Computed values

| Compound | Symmetry | Functional | Offset of the lowest direct gap above the band gap computed with DD-r²SCANH [eV] |
|---|---|---|---|
| AsCaRb | P4/nmm | DD-r2SCANH with spin-orbit coupling | 0.16 |